Calculations on NaLiNb2O6 (space group R3) with DFT (PBE) yield a volume of 12 Å³ per atom. With rev-vdW-DF2, we obtain for MnPS3 (space group C2/m) a calculated widest gap near the Fermi level of 0.931 eV and a calculated gap between filled and empty levels of 0.931 eV. When MnPS3 (C2/m) is measured, the band gap is 3.0 eV (monoclinic). Calculations on Bi1 Ga2 Sb1 (space group P4mm, No. 99) with DFT (PBEsol) yield a volume of 25 Å³ per atom. Calculations on an atomically thin sheet of diindium pentatelluride (space group Cmc2₁, No. 36) (2 layers thick) with PBE+D3(BJ) yield an electron affinity of 4.1 eV.